Calculated properties

Formula & Case & Functional & Remark & Result \\
\hline
the reaction Rh(CH2CHCHCH2)(Cp)* + O* → Rh(CH2CHCCH2)(Cp)* + OH* on Rh(211) & - & harmonic transition-state theory on r2SCAN+rVV10//rev-vdW-DF2 & the same calculation in rev-vdW-DF2 missed its lab check on barriers; the slab's lower magnetic state isn't used & log10 of the forward reaction rate per site in s⁻¹ at unit coverages and 200 °C 0.3; log10 of the forward reaction rate per site in s⁻¹ at unit coverages and 300 °C 2.4; log10 of the forward reaction rate per site in s⁻¹ at unit coverages and 400 °C 3.9; log10 of the site-normalized backward rate constant in s⁻¹ at unit coverages, 300 °C -5.8 \\
reaction Mo((CH3)3CN)* → Mo(CH3C(CH2)(CH3)N)* + H* on Mo(321) & - & harmonic transition-state theory on r2SCAN+rVV10//rev-vdW-DF2 & the same calculation in rev-vdW-DF2 missed its lab check on barriers & log10(k1/s⁻¹), forward step, T = 200 °C 5.7; log10(k1/s⁻¹), forward step, T = 300 °C 6.9; log10(k1/s⁻¹), forward step, T = 400 °C 7.7; log10 of the site-normalized backward rate constant in s⁻¹ at unit coverages, 300 °C 1.6 \\
reaction CCC(CH3)CO* + O* → CCC(CH2)CO* + OH* on the Ru(10-15) surface & - & harmonic transition-state theory on RPBE//rev-vdW-DF2 & - & log10 of the forward reaction rate per site in s⁻¹ at unit coverages and 200 °C -4.5; log10 of the forward reaction rate per site in s⁻¹ at unit coverages and 300 °C -1.7; log10 of the forward reaction rate per site in s⁻¹ at unit coverages and 400 °C 0.4; log10 of the site-normalized backward rate constant in s⁻¹ at unit coverages, 300 °C 3.5 \\
dissociation of Ir(cyclo[C(CH2)CHCHCHCH])(COD)* into Ir(COD)* and cyclo[C(CH2)CHCHCHCH]* on the Ir(211) surface & cod: 1,5-cyclooctadiene & harmonic transition-state theory on RPBE//rev-vdW-DF2 & - & log10(k1/s⁻¹), forward step, T = 200 °C 10.9; log10(k1/s⁻¹), forward step, T = 300 °C 11.3; log10(k1/s⁻¹), forward step, T = 400 °C 11.6; log10 of the site-normalized backward rate constant in s⁻¹ at unit coverages, 300 °C -3.9 \\
H loss from AlH(N(CH3)2)* to form Al(N(CH3)2)* + H* on NiAl(110) (Al/Ni-terminated) & - & harmonic transition-state theory on optB88-vdW//rev-vdW-DF2 & the same calculation in rev-vdW-DF2 missed its lab check on barriers & log10(k1/s⁻¹), forward step, T = 200 °C 10.2; log10(k1/s⁻¹), forward step, T = 300 °C 10.9; log10(k1/s⁻¹), forward step, T = 400 °C 11.5; log10 of the site-normalized backward rate constant in s⁻¹ at unit coverages, 300 °C 11.3 \\
the reaction Si2H6* → 2 SiH3* on Si-terminated tetragonal MoSi2(112) precovered with 16.9 Si per nm² & 1.24 nm² cell & harmonic transition-state theory on rev-vdW-DF2 & this method missed its lab check on clean surfaces' barriers; the surface itself rearranges; the layer rearranges into a lower form than its reference; the layer has a lower arrangement that the search missed; counts from the reactant's rearranged layer & log10(k1/s⁻¹), forward step, T = 200 °C 3.3; log10(k1/s⁻¹), forward step, T = 300 °C 4.7; log10(k1/s⁻¹), forward step, T = 400 °C 5.8; log10 of the site-normalized backward rate constant in s⁻¹ at unit coverages, 300 °C -8.1 \\
dissociation step *CCCCC → *CCCC + *C on the (111) facet of NiSi terminated by both Ni and Si & - & harmonic transition-state theory on rev-vdW-DF2 & this method missed its lab check on barriers; the surface itself rearranges & log10(k1/s⁻¹), forward step, T = 200 °C -5.4; log10(k1/s⁻¹), forward step, T = 300 °C -2.0; log10(k1/s⁻¹), forward step, T = 400 °C 0.3; log10 of the site-normalized backward rate constant in s⁻¹ at unit coverages, 300 °C -3.6 \\
decomposition of the HF adsorbate to F and H adatoms on copper (111) & - & harmonic transition-state theory on rev-vdW-DF2 & this method missed its lab check on barriers & log10(k1/s⁻¹), forward step, T = 200 °C 3.9; log10(k1/s⁻¹), forward step, T = 300 °C 5.2; log10(k1/s⁻¹), forward step, T = 400 °C 6.2; log10 of the site-normalized backward rate constant in s⁻¹ at unit coverages, 300 °C 4.8; reactive sticking coefficient at 300 °C (log10) -6.8 \\